formula, space group, case, method, remark, result, experiment
LiB(OH)4, "P2_1, monoclinic", -, r2SCAN+rVV10, -, E_form -1.7 eV atom⁻¹, "LiB(OH)4 (Pbca): formation enthalpy -1627.5 kJ/mol, or -1.6867 eV/atom"
LiSbBr6, "R-3, rhombohedral", -, HSEsol, -, E_form -0.7 eV atom⁻¹, -
TiVSb, P-3m1, -, GGA-PBE, -, maximum magnetic moment on an individual atom 1.58 μB; magnetization 0.00 T; spin polarization ratio at the Fermi energy (absolute value) 0.0 %; energetic preference for ferromagnetism over the lowest-lying alternative ordering -36 meV per magnetic atom, -
Th3U2Pd2Pt13, "P4/mmm, tetragonal", -, r2SCAN+rVV10, the magnetic order is undecided, maximum magnetic moment on an individual atom 2.11 μB; magnetization 0.15 T; spin polarization ratio at the Fermi energy (absolute value) 86 %; energetic preference for ferromagnetism over the lowest-lying alternative ordering 0.0 meV per magnetic atom, -
montroydite (HgO), "Pnma, orthorhombic", -, DD-RSH-CAM with spin-orbit coupling, -, calculated E_g 3.8 eV, band gap 1.9 eV (montroydite)
LiPO3, "C222_1, orthorhombic", -, HSE, -, calculated direct band gap 7.83 eV; calculated density 2.35 g/cm^3, LiPO3 (phase not stated): density 2.461 g/cm³
MnV2O3(OH)3, "P1, triclinic", -, r2SCAN+U+rVV10, the magnetic order is undecided, maximum magnetic moment on an individual atom 4.13 μB; magnetization 0.82 T; energetic preference for ferromagnetism over the lowest-lying alternative ordering 1 meV per magnetic atom, -
YCu3S3, "R-3, rhombohedral", -, HSE, -, atomic volume 18 Å^3/atom, -
VO, Pm-3m, -, GGA-PBE, -, bulk modulus K 258 GPa, -
LiY2CuTe4, "R3m, rhombohedral", -, r2SCAN+rVV10, -, atomic volume 28 Å^3/atom, -
Mg3OsH6, "Cm, monoclinic", -, r²SCAN, -, atomic volume 10 Å^3/atom, -
CsCuF3, "Pbcn, orthorhombic", compare: structure, PBEsol against the same structure, -, relative energy ΔE_PBEsol referenced to the lower-energy structure reported for the trial 24 meV/atom, -
CsZnAlAs2, "I-4m2, tetragonal", -, HSE, -, calculated E_g 1.2 eV, -
spinel Lu2FeS4, -, -, r²SCAN, -, E_form -1.8 eV atom⁻¹, -
CuMnVO6, P3, -, r²SCAN, -, E_form -1.7 eV atom⁻¹, -
double perovskite Ba2MnReO6, -, -, GGA-PBE, -, atomic volume 14 Å^3/atom, -
AsCl5, Cmm2, -, r2SCAN+D4, -, net magnetic moment μ 0.0 μB per atom, -
TlCuMn2Te4, Ima2, -, r2SCAN+rVV10, -, E_form -0.3 eV atom⁻¹, -
Na3Li3B2N4, P-4, no spin, r²SCAN, -, calculated density 2.02 g/cm^3; cohesion energy 4.05 eV atom⁻¹, -
Cs2Ta4O11, "P3m1, trigonal", -, GGA-PBEsol, -, E_form -2.7 eV atom⁻¹, -
Cs2Pd3TlS2, "P-3m1, trigonal", -, r²SCAN, -, maximum magnetic moment on an individual atom 0.23 μB; magnetization 0.00 T; spin polarization ratio at the Fermi energy (absolute value) 0.0 %; energetic preference for ferromagnetism over the lowest-lying alternative ordering 0.0 meV per magnetic atom, -
Fe3GaAs, "P-6m2, hexagonal", -, r²SCAN, -, net magnetic moment μ 1.5 μB per atom, -
SrCoTc2O6, "R3, rhombohedral", -, r2SCAN+U, -, E_form -2.0 eV atom⁻¹, -
LiCrVCl6, "P-31c, trigonal", -, GGA-PBE, -, atomic volume 20 Å^3/atom, -
CaGaSiH, P3m1, -, GGA-PBE, -, calculated E_g 0.3 eV, -
TiH2(BH4), "Pban, orthorhombic", -, r2SCAN+D4, the magnetic order is undecided, net magnetic moment μ 0.1 μB per atom, -
NaMnTiI7, "R3, rhombohedral", -, GGA-PBE, -, atomic volume 56 Å^3/atom, -
ZrI2Cl2, "P2/m, monoclinic", -, GGA-PBE, -, E_form -1.3 eV atom⁻¹, -
TiTaGaC, "P6_3mc, hexagonal", -, r²SCAN, -, shear modulus 102 GPa; tensile modulus 256 GPa, -
LuMgCo4, "F-43m, cubic", "double counting: fixed, kelvin: 600", PBEsol+DMFT at 600 K with a fixed double counting, -, magnetic-ion contribution to the states at the poorer edge of the DMFT gap (0 if there is no gap or a wide band sets it) 0.0 %; mean persistent Co moment (DMFT) 0.5 μB, -
NH4B5O8·4H2O, "I-4, tetragonal", -, HSE, -, calculated direct band gap 7.28 eV, -
Li3Ga2H8(BH4), "P2/c, monoclinic", -, r²SCAN, -, atomic volume 11 Å^3/atom, -